[HSE06 on r²SCAN+rVV10 geometries] free-standing (001) slab of polar orthorhombic (Pca21) Hf0.5Zr0.5O2 with 6 cation layers, polar axis c, Hf and Zr in alternate planes, at +3% biaxial strain, with 1 × (OH⁻ added on the positive face and H⁺ added on the negative face) per 28 Å² cell (remark: not checked against measurements; sensitive to the arrangement of H; the k-mesh can miss a band edge): bulk-referenced electron affinity (positive polarization face) = 1.92 eV, electron affinity E_vac − EC (bulk EC, surface with negative bound polarization charge) = 1.16 eV
[r²SCAN+rVV10] a free-standing (-101) film of 7 cation layers cut from monoclinic (P21/c) HfO2, bare (remark: not checked against measurements; the k-mesh can miss a band edge): E_vac − E_CBM(bulk) averaged over both faces = 2.51 eV
[HSE06 on r²SCAN+rVV10 geometries] a free-standing (011) film of 8 cation layers cut from monoclinic (P21/c) ZrO2, in-plane lattice relaxed, with areas as cut, bare (remark: not checked against measurements; the k-mesh can miss a band edge): E_vac − E_CBM(bulk) averaged over both faces = 1.89 eV